Computed values

Formula; Case; Theory; Remark; Result
non-crystalline In–Ga–Zn oxide with [In]:[Ga]:[Zn] = 3:1:2; "O atom (bonded to 1 In, 1 Ga and 1 Zn; 2.95 Å from the defect) at an O vacancy (charge 0; the missing O was bonded to 3 In and 1 Ga; nearest metals In at 1.5 Å, Ga at 1.8 Å, In at 2.3 Å, In at 2.4 Å and Zn at 3.0 Å)"; r2SCAN meta-GGA; "not checked against measurements; a learned potential made the glass; it may ionize in a larger cell; with the core hole its sign may differ"; "initial-state O 1s core-level binding energy shift relative to the O average in the defect-free film 0.02 eV; initial-state chemical shift of the O 1s XPS binding energy from the same atom's defect-free value 0.13 eV"
non-crystalline In–Ga–Zn oxide with [In]:[Ga]:[Zn] = 2:3:1; "O atom (bonded to 1 In, 1 Ga and 1 Zn; 2.54 Å from the defect) at an O vacancy holding one H (charge +1; as H on metal; the missing O was bonded to 2 In and 2 Ga; nearest metals Ga at 1.9 Å, Ga at 2.2 Å, In at 2.4 Å, In at 2.4 Å and Zn at 3.5 Å)"; r2SCAN meta-GGA; "not checked against measurements; a learned potential made the glass; without the cell's charged background, about 0.2 eV higher per unit of positive charge; with the core hole its sign may differ"; "initial-state O 1s core-level binding energy shift relative to the O average in the defect-free film 0.11 eV; initial-state chemical shift of the O 1s XPS binding energy from the same atom's defect-free value 0.26 eV"
a-InZnO (In:Zn = 1:1); "O atom (bonded to 2 In and 2 Zn; 3.73 Å from the defect) at interstitial H (charge -1; as a hydroxyl; nearest metals Zn at 2.3 Å, Zn at 2.5 Å, In at 2.8 Å, Zn at 3.3 Å and In at 3.3 Å)"; r2SCAN meta-GGA; "not checked against measurements; a learned potential made the glass; it may ionize in a larger cell; metals trap two of the electrons, and in HSE06 such forms are almost never as stable as charge +1; without the cell's charged background, about 0.2 eV higher per unit of positive charge; with the core hole its sign may differ"; "initial-state O 1s core-level binding energy shift relative to the O average in the defect-free film 0.46 eV; initial-state chemical shift of the O 1s XPS binding energy from the same atom's defect-free value -0.01 eV"
a-InZnO (In:Zn = 1:2); "O atom (of a hydroxyl; neighbours In at 2.17 Å (which has 6 O), In at 2.18 Å (6 O), Zn at 2.19 Å (4 O); H at 0.970 Å; 0.97 Å from the defect) at an O vacancy holding two H (charge +2; as one H on metal and a hydroxyl; the missing O was bonded to 1 In and 3 Zn; nearest metals Zn at 1.7 Å, In at 1.9 Å, Zn at 2.2 Å, Zn at 2.7 Å and In at 3.3 Å)"; r2SCAN meta-GGA; "not checked against measurements; a learned potential made the glass; without the cell's charged background, about 0.2 eV higher per unit of positive charge; with the core hole its sign may differ"; "initial-state O 1s core-level binding energy shift relative to the O average in the defect-free film 1.12 eV; initial-state chemical shift of the O 1s XPS binding energy from the same atom's defect-free value 1.83 eV"
non-crystalline In–Ga–Zn oxide with [In]:[Ga]:[Zn] = 3:1:1; "O atom (bonded to 2 In, 1 Ga and 1 Zn; 3.38 Å from the defect) at an O vacancy with one H 2.1 Å away (charge -1; as H on metal; the missing O was bonded to 1 In and 3 Zn; the metals nearest to the vacant site are Zn at 1.6 Å, Zn at 1.9 Å, In at 2.0 Å, Zn at 2.7 Å and Zn at 3.3 Å)"; r2SCAN meta-GGA; "not checked against measurements; a learned potential made the glass; it may ionize in a larger cell; metals trap two of the electrons, and in HSE06 such forms are almost never as stable as charge +1; without the cell's charged background, about 0.2 eV higher per unit of positive charge; with the core hole its sign may differ"; "initial-state O 1s core-level binding energy shift relative to the O average in the defect-free film 0.38 eV; initial-state chemical shift of the O 1s XPS binding energy from the same atom's defect-free value -0.01 eV"
Ga2O3 in the amorphous state; "O atom (bonded to 3 Ga; 3.84 Å from the defect) at interstitial H (charge -1; as H on metal; nearest metals Ga at 1.5 Å, Ga at 2.5 Å, Ga at 2.8 Å, Ga at 3.0 Å and Ga at 3.2 Å)"; r2SCAN meta-GGA; "not checked against measurements; a learned potential made the glass; usually not the lowest form at this charge; includes a lasting rearrangement of the glass; without the cell's charged background, about 0.2 eV higher per unit of positive charge; with the core hole its sign may differ"; "initial-state O 1s core-level binding energy shift relative to the O average in the defect-free film 0.37 eV; initial-state chemical shift of the O 1s XPS binding energy from the same atom's defect-free value -0.35 eV"
a-InGaO (In:Ga = 1:1); "O atom (bonded to 2 In and 1 Ga; 3.06 Å from the defect) at an O vacancy holding one H (charge -1; as H on metal; the missing O was bonded to 4 In; nearest metals In at 2.0 Å, In at 2.1 Å, In at 2.3 Å, In at 2.4 Å and In at 3.8 Å)"; r2SCAN meta-GGA; "not checked against measurements; a learned potential made the glass; it may ionize in a larger cell; metals trap two of the electrons, and in HSE06 such forms are almost never as stable as charge +1; without the cell's charged background, about 0.2 eV higher per unit of positive charge; with the core hole its sign may differ"; "initial-state O 1s core-level binding energy shift relative to the O average in the defect-free film -0.24 eV; initial-state chemical shift of the O 1s XPS binding energy from the same atom's defect-free value 0.05 eV"
non-crystalline In–Ga–Zn oxide with [In]:[Ga]:[Zn] = 10:1:1; "O atom (bonded to 3 In and 1 Zn; to 4 In without the defect; 3.87 Å from the defect) at interstitial H (charge +1; as a hydroxyl; nearest metals Zn at 2.5 Å, In at 2.8 Å, In at 2.9 Å, In at 2.9 Å and In at 3.0 Å)"; r2SCAN meta-GGA; "not checked against measurements; a learned potential made the glass; without the cell's charged background, about 0.2 eV higher per unit of positive charge; with the core hole its sign may differ"; "initial-state O 1s core-level binding energy shift relative to the O average in the defect-free film 0.07 eV; initial-state chemical shift of the O 1s XPS binding energy from the same atom's defect-free value 0.09 eV"
amorphous In-Ga-Zn oxide (In:Ga:Zn = 1:3:6); O vacancy holding two H (charge 0); r2SCAN meta-GGA; "not checked against measurements; a learned potential made the glass; with the core hole its sign may differ; some sites include a lasting rearrangement of the glass"; "average over 8 defect sites of the mean initial-state O 1s core-level binding-energy shift of O atoms within 4 Å of the defect, relative to the same atoms without the defect 0.00 eV; minimum over 8 defect sites of the mean initial-state O 1s core-level binding-energy shift of O atoms within 4 Å of the defect, relative to the same atoms without the defect -0.07 eV; O 1s core-level shift ΔE_B in the initial-state approximation, averaged over all O within 4 Å of the defect and referenced to those atoms without the defect (highest value among 8 sites) 0.08 eV; initial-state O 1s ΔBE scatter (1σ) among 8 sites, each averaged over O within 4 Å of the defect, relative to the same atoms without the defect 0.05 eV"
a-InGaO (In:Ga = 1:5); "O atom (bonded to 1 In and 2 Ga; 3.60 Å from the defect) at interstitial H (charge -1; as H on metal; nearest metals Ga at 1.7 Å, In at 1.8 Å, Ga at 2.3 Å, In at 2.8 Å and Ga at 3.6 Å)"; r2SCAN meta-GGA; "not checked against measurements; a learned potential made the glass; usually not the lowest form at this charge; without the cell's charged background, about 0.2 eV higher per unit of positive charge; with the core hole its sign may differ"; "initial-state O 1s core-level binding energy shift relative to the O average in the defect-free film 0.06 eV; initial-state chemical shift of the O 1s XPS binding energy from the same atom's defect-free value -0.09 eV"
a-InZnO (In:Zn = 5:1); "O atom (bonded to 2 In and 1 Zn; 3.68 Å from the defect) at two interstitial H from a split H2 (charge 0; as one H on metal and a hydroxyl; the metals nearest to either H are In at 1.8 Å, Zn at 2.3 Å, In at 2.6 Å, In at 2.8 Å and In at 3.2 Å)"; r2SCAN meta-GGA; "not checked against measurements; a learned potential made the glass; with the core hole its sign may differ"; "initial-state O 1s core-level binding energy shift relative to the O average in the defect-free film 0.03 eV; initial-state chemical shift of the O 1s XPS binding energy from the same atom's defect-free value 0.06 eV"
InGaZnO4 in the amorphous state; "O atom (bonded to 1 In and 2 Ga; 2.89 Å from the defect) at an O vacancy holding one H (charge -1; as H on metal; the missing O was bonded to 1 In, 2 Ga and 1 Zn; nearest metals Zn at 1.9 Å, Ga at 1.9 Å, In at 2.5 Å, Ga at 2.9 Å and Ga at 3.1 Å)"; r2SCAN meta-GGA; "not checked against measurements; a learned potential made the glass; it may ionize in a larger cell; metals trap two of the electrons, and in HSE06 such forms are almost never as stable as charge +1; includes a lasting rearrangement of the glass; without the cell's charged background, about 0.2 eV higher per unit of positive charge; with the core hole its sign may differ"; "initial-state O 1s core-level binding energy shift relative to the O average in the defect-free film 0.55 eV; initial-state chemical shift of the O 1s XPS binding energy from the same atom's defect-free value 0.38 eV"
non-crystalline In–Ga–Zn oxide with [In]:[Ga]:[Zn] = 5:1:6; "O atom (bonded to 2 In, 1 Ga and 1 Zn; 3.16 Å from the defect) at an O vacancy with one H 2.5 Å away (charge -1; as H on metal; the missing O was bonded to 3 In; the metals nearest to the vacant site are In at 1.9 Å, In at 2.2 Å, In at 2.4 Å, In at 2.5 Å and Ga at 3.6 Å)"; r2SCAN meta-GGA; "not checked against measurements; a learned potential made the glass; it may ionize in a larger cell; metals trap two of the electrons, and in HSE06 such forms are almost never as stable as charge +1; includes a lasting rearrangement of the glass; without the cell's charged background, about 0.2 eV higher per unit of positive charge; with the core hole its sign may differ"; "initial-state O 1s core-level binding energy shift relative to the O average in the defect-free film 0.36 eV; initial-state chemical shift of the O 1s XPS binding energy from the same atom's defect-free value -0.28 eV"
a-InZnO (In:Zn = 1:5); "O atom (bonded to 2 In and 2 Zn; 3.23 Å from the defect) at interstitial H (charge -1; as a hydroxyl; nearest metals Zn at 2.0 Å, Zn at 2.3 Å, Zn at 2.5 Å, Zn at 2.5 Å and Zn at 2.8 Å)"; r2SCAN meta-GGA; "not checked against measurements; a learned potential made the glass; it may ionize in a larger cell; metals trap two of the electrons, and in HSE06 such forms are almost never as stable as charge +1; without the cell's charged background, about 0.2 eV higher per unit of positive charge; with the core hole its sign may differ"; "initial-state O 1s core-level binding energy shift relative to the O average in the defect-free film 0.10 eV; initial-state chemical shift of the O 1s XPS binding energy from the same atom's defect-free value 0.03 eV"
a-GaZnO (Ga:Zn = 1:1); "O atom (neighbours Ga at 1.83 Å (which has 4 O), Ga at 1.93 Å (4 O), Ga at 1.97 Å (4 O); 2.11 Å from the defect) at an O vacancy (charge +2; the missing O was bonded to 2 Ga and 1 Zn; nearest metals Ga at 1.8 Å, Zn at 2.5 Å, Ga at 2.6 Å, Ga at 2.7 Å and Ga at 3.4 Å)"; r2SCAN meta-GGA; "not checked against measurements; a learned potential made the glass; includes a lasting rearrangement of the glass; without the cell's charged background, about 0.2 eV higher per unit of positive charge; with the core hole its sign may differ"; "initial-state O 1s core-level binding energy shift relative to the O average in the defect-free film 1.13 eV; initial-state chemical shift of the O 1s XPS binding energy from the same atom's defect-free value 0.82 eV"
a-InGaO (In:Ga = 2:1); "O atom (neighbours Ga at 1.86 Å (which has 4 O), In at 2.12 Å (6 O), In at 2.14 Å (5 O); 2.58 Å from the defect) at interstitial H (charge -1; as H on metal; nearest metals In at 1.8 Å, In at 1.8 Å, Ga at 3.0 Å, Ga at 3.1 Å and In at 3.3 Å)"; r2SCAN meta-GGA; "not checked against measurements; a learned potential made the glass; usually not the lowest form at this charge; without the cell's charged background, about 0.2 eV higher per unit of positive charge; with the core hole its sign may differ"; "initial-state O 1s core-level binding energy shift relative to the O average in the defect-free film -0.86 eV; initial-state chemical shift of the O 1s XPS binding energy from the same atom's defect-free value -0.66 eV"
amorphous Ga-Zn oxide (Ga:Zn = 2:1); "O atom (bonded to 2 Ga and 2 Zn; 3.46 Å from the defect) at interstitial H (charge -1; as H on metal; nearest metals Ga at 1.6 Å, Ga at 2.0 Å, Ga at 2.5 Å, Ga at 3.1 Å and Zn at 3.4 Å)"; r2SCAN meta-GGA; "not checked against measurements; a learned potential made the glass; usually not the lowest form at this charge; without the cell's charged background, about 0.2 eV higher per unit of positive charge; with the core hole its sign may differ"; "initial-state O 1s core-level binding energy shift relative to the O average in the defect-free film -0.23 eV; initial-state chemical shift of the O 1s XPS binding energy from the same atom's defect-free value 0.03 eV"
non-crystalline In–Ga–Zn oxide with [In]:[Ga]:[Zn] = 1:2:1; "O atom (bonded to 1 In, 1 Ga and 1 Zn; 3.06 Å from the defect) at an O vacancy holding one H (charge +1; as H on metal; the missing O was bonded to 2 In and 1 Ga; nearest metals Ga at 1.9 Å, In at 2.3 Å, In at 2.3 Å, Zn at 3.0 Å and In at 3.7 Å)"; r2SCAN meta-GGA; "not checked against measurements; a learned potential made the glass; without the cell's charged background, about 0.2 eV higher per unit of positive charge; with the core hole its sign may differ"; "initial-state O 1s core-level binding energy shift relative to the O average in the defect-free film -0.08 eV; initial-state chemical shift of the O 1s XPS binding energy from the same atom's defect-free value 0.07 eV"
non-crystalline In–Ga–Zn oxide with [In]:[Ga]:[Zn] = 3:2:1; "O atom (bonded to 2 In, 1 Ga and 1 Zn; 2.59 Å from the defect) at interstitial H (charge -1; as a hydroxyl; nearest metals Ga at 2.6 Å, In at 2.7 Å, In at 2.8 Å, In at 3.0 Å and In at 3.4 Å)"; r2SCAN meta-GGA; "not checked against measurements; a learned potential made the glass; it may ionize in a larger cell; metals trap two of the electrons, and in HSE06 such forms are almost never as stable as charge +1; without the cell's charged background, about 0.2 eV higher per unit of positive charge; with the core hole its sign may differ"; "initial-state O 1s core-level binding energy shift relative to the O average in the defect-free film -0.10 eV; initial-state chemical shift of the O 1s XPS binding energy from the same atom's defect-free value 0.01 eV"
amorphous In-Zn oxide (In:Zn = 2:1); "O atom (bonded to 2 In and 1 Zn; 2.86 Å from the defect) at an O vacancy (charge 0; the missing O was bonded to 3 In and 1 Zn; nearest metals In at 1.6 Å, Zn at 1.8 Å, In at 2.0 Å, In at 2.9 Å and In at 3.7 Å)"; r2SCAN meta-GGA; "not checked against measurements; a learned potential made the glass; includes a lasting rearrangement of the glass; with the core hole its sign may differ"; "initial-state O 1s core-level binding energy shift relative to the O average in the defect-free film 0.18 eV; initial-state chemical shift of the O 1s XPS binding energy from the same atom's defect-free value 0.34 eV"
a-InGaO (In:Ga = 3:1); "O atom (neighbours In at 2.02 Å (which has 4 O), In at 2.12 Å (5 O), In at 2.13 Å (6 O); 3.0 Å from the defect) at an O vacancy holding one H (charge +1; as H on metal; the missing O was bonded to 3 In and 1 Ga; nearest metals In at 2.0 Å, In at 2.4 Å, Ga at 2.5 Å, In at 2.6 Å and In at 2.8 Å)"; r2SCAN meta-GGA; "not checked against measurements; a learned potential made the glass; includes a lasting rearrangement of the glass; without the cell's charged background, about 0.2 eV higher per unit of positive charge; with the core hole its sign may differ"; "initial-state O 1s core-level binding energy shift relative to the O average in the defect-free film -0.30 eV; initial-state chemical shift of the O 1s XPS binding energy from the same atom's defect-free value -0.71 eV"
a-InGaO (In:Ga = 1:2); "O atom (bonded to 1 In and 2 Ga; 3.16 Å from the defect) at interstitial H (charge -1; as H on metal; nearest metals Ga at 1.7 Å, In at 1.9 Å, Ga at 3.0 Å, Ga at 3.3 Å and In at 3.3 Å)"; r2SCAN meta-GGA; "not checked against measurements; a learned potential made the glass; usually not the lowest form at this charge; without the cell's charged background, about 0.2 eV higher per unit of positive charge; with the core hole its sign may differ"; "initial-state O 1s core-level binding energy shift relative to the O average in the defect-free film -0.33 eV; initial-state chemical shift of the O 1s XPS binding energy from the same atom's defect-free value -0.28 eV"
non-crystalline In–Ga–Zn oxide with [In]:[Ga]:[Zn] = 4:1:1; "O atom (bonded to 3 In; 3.42 Å from the defect) at interstitial H (charge +1; as a hydroxyl; nearest metals Zn at 2.5 Å, In at 2.6 Å, In at 2.6 Å, In at 3.3 Å and Zn at 3.4 Å)"; r2SCAN meta-GGA; "not checked against measurements; a learned potential made the glass; without the cell's charged background, about 0.2 eV higher per unit of positive charge; with the core hole its sign may differ"; "initial-state O 1s core-level binding energy shift relative to the O average in the defect-free film -0.12 eV; initial-state chemical shift of the O 1s XPS binding energy from the same atom's defect-free value -0.05 eV"
a-InZnO (In:Zn = 1:3); "O atom (bonded to 1 In and 3 Zn; 2.62 Å from the defect) at an O vacancy with one H 2.1 Å away (charge -1; as H on metal; the missing O was bonded to 2 In and 2 Zn; the metals nearest to the vacant site are Zn at 1.7 Å, In at 2.0 Å, Zn at 2.3 Å, In at 2.6 Å and Zn at 2.6 Å)"; r2SCAN meta-GGA; "not checked against measurements; a learned potential made the glass; it may ionize in a larger cell; metals trap two of the electrons, and in HSE06 such forms are almost never as stable as charge +1; without the cell's charged background, about 0.2 eV higher per unit of positive charge; with the core hole its sign may differ"; "initial-state O 1s core-level binding energy shift relative to the O average in the defect-free film 0.24 eV; initial-state chemical shift of the O 1s XPS binding energy from the same atom's defect-free value -0.35 eV"
a-GaZnO (Ga:Zn = 1:5); "O atom (bonded to 4 Zn; 3.88 Å from the defect) at interstitial H (charge +1; as a hydroxyl; nearest metals Zn at 2.4 Å, Zn at 2.6 Å, Zn at 3.1 Å, Ga at 3.1 Å and Zn at 3.1 Å)"; r2SCAN meta-GGA; "not checked against measurements; a learned potential made the glass; without the cell's charged background, about 0.2 eV higher per unit of positive charge; with the core hole its sign may differ"; "initial-state O 1s core-level binding energy shift relative to the O average in the defect-free film 0.38 eV; initial-state chemical shift of the O 1s XPS binding energy from the same atom's defect-free value 0.11 eV"
a-GaZnO (Ga:Zn = 5:1); "O atom (bonded to 3 Ga; 2.37 Å from the defect) at interstitial H (charge +1; as a hydroxyl; nearest metals Ga at 2.4 Å, Ga at 2.5 Å, Ga at 2.9 Å, Ga at 3.0 Å and Ga at 3.0 Å)"; r2SCAN meta-GGA; "not checked against measurements; a learned potential made the glass; without the cell's charged background, about 0.2 eV higher per unit of positive charge; with the core hole its sign may differ"; "initial-state O 1s core-level binding energy shift relative to the O average in the defect-free film 0.06 eV; initial-state chemical shift of the O 1s XPS binding energy from the same atom's defect-free value 0.64 eV"
non-crystalline In–Ga–Zn oxide with [In]:[Ga]:[Zn] = 5:1:3; "O atom (bonded to 3 In and 1 Zn; 2.66 Å from the defect) at interstitial H (charge -1; as a hydroxyl; nearest metals Zn at 2.5 Å, Zn at 2.8 Å, In at 2.8 Å, In at 2.8 Å and Zn at 2.8 Å)"; r2SCAN meta-GGA; "not checked against measurements; a learned potential made the glass; it may ionize in a larger cell; metals trap two of the electrons, and in HSE06 such forms are almost never as stable as charge +1; includes a lasting rearrangement of the glass; without the cell's charged background, about 0.2 eV higher per unit of positive charge; with the core hole its sign may differ"; "initial-state O 1s core-level binding energy shift relative to the O average in the defect-free film -0.30 eV; initial-state chemical shift of the O 1s XPS binding energy from the same atom's defect-free value 0.07 eV"
amorphous In2O3; "O atom (bonded to 3 In; 2.69 Å from the defect) at interstitial H (charge -1; as a hydroxyl; nearest metals In at 2.6 Å, In at 2.7 Å, In at 2.9 Å, In at 3.2 Å and In at 3.2 Å)"; r2SCAN meta-GGA; "not checked against measurements; a learned potential made the glass; metals trap two of the electrons, and in HSE06 such forms are almost never as stable as charge +1; includes a lasting rearrangement of the glass; without the cell's charged background, about 0.2 eV higher per unit of positive charge; with the core hole its sign may differ"; "initial-state O 1s core-level binding energy shift relative to the O average in the defect-free film -0.25 eV; initial-state chemical shift of the O 1s XPS binding energy from the same atom's defect-free value 0.10 eV"
non-crystalline In–Ga–Zn oxide with [In]:[Ga]:[Zn] = 1:3:2; "O atom (bonded to 1 In, 1 Ga and 2 Zn; 3.01 Å from the defect) at an O vacancy (charge 0; the missing O was bonded to 2 In and 1 Ga; nearest metals In at 1.3 Å, In at 1.8 Å, Ga at 2.9 Å, Zn at 3.3 Å and Zn at 3.5 Å)"; r2SCAN meta-GGA; "not checked against measurements; a learned potential made the glass; with the core hole its sign may differ"; "initial-state O 1s core-level binding energy shift relative to the O average in the defect-free film 0.17 eV; initial-state chemical shift of the O 1s XPS binding energy from the same atom's defect-free value -0.08 eV"
non-crystalline In–Ga–Zn oxide with [In]:[Ga]:[Zn] = 1:4:1; "O atom (bonded to 2 In and 1 Ga; 3.52 Å from the defect) at interstitial H (charge -1; as a hydroxyl; nearest metals Ga at 2.5 Å, Ga at 2.6 Å, In at 2.8 Å, Ga at 2.8 Å and Ga at 3.6 Å)"; r2SCAN meta-GGA; "not checked against measurements; a learned potential made the glass; metals trap two of the electrons, and in HSE06 such forms are almost never as stable as charge +1; without the cell's charged background, about 0.2 eV higher per unit of positive charge; with the core hole its sign may differ"; "initial-state O 1s core-level binding energy shift relative to the O average in the defect-free film -0.28 eV; initial-state chemical shift of the O 1s XPS binding energy from the same atom's defect-free value -0.10 eV"
non-crystalline In–Ga–Zn oxide with [In]:[Ga]:[Zn] = 2:1:3; "O atom (of a hydroxyl; neighbours Ga at 1.95 Å (which has 5 O), In at 2.15 Å (6 O); H at 1.011 Å; 1.01 Å from the defect) at interstitial H (charge -1; as a hydroxyl; nearest metals Ga at 2.3 Å, In at 2.7 Å, Zn at 2.7 Å, In at 2.9 Å and In at 3.0 Å)"; r2SCAN meta-GGA; "not checked against measurements; a learned potential made the glass; the structure isn't a minimum in HSE06; it may ionize in a larger cell; metals trap two of the electrons, and in HSE06 such forms are almost never as stable as charge +1; without the cell's charged background, about 0.2 eV higher per unit of positive charge; with the core hole its sign may differ"; "initial-state O 1s core-level binding energy shift relative to the O average in the defect-free film 0.56 eV; initial-state chemical shift of the O 1s XPS binding energy from the same atom's defect-free value 0.94 eV"
non-crystalline In–Ga–Zn oxide with [In]:[Ga]:[Zn] = 2:1:2; "O atom (bonded to 2 In and 2 Zn; to 2 In and 1 Zn without the defect; 2.98 Å from the defect) at an O vacancy with one H 3.2 Å away (charge -1; as H on metal; the missing O was bonded to 1 In, 1 Ga and 2 Zn; the metals nearest to the vacant site are Ga at 1.5 Å, In at 1.9 Å, Zn at 2.2 Å, In at 3.0 Å and In at 3.6 Å)"; r2SCAN meta-GGA; "not checked against measurements; a learned potential made the glass; metals trap two of the electrons, and in HSE06 such forms are almost never as stable as charge +1; without the cell's charged background, about 0.2 eV higher per unit of positive charge; with the core hole its sign may differ"; "initial-state O 1s core-level binding energy shift relative to the O average in the defect-free film -0.71 eV; initial-state chemical shift of the O 1s XPS binding energy from the same atom's defect-free value -0.12 eV"